At the ωB97X-D3(BJ) level, the gas-phase protolysis RuCl2(CO)3 + N2H4 → Ru(NH2NH)Cl(CO)3 + HCl shows a Ru-N distance (new bond in the first product) of 2.06 Å, a Ru-N Mayer bond order (new bond in the first product) of 1.30, a Hirshfeld charge on the Ru in the first product of 0.33 e, a H-Cl distance (new bond in the second product) of 1.28 Å and a H-Cl Mayer bond order (new bond in the second product) of 0.99.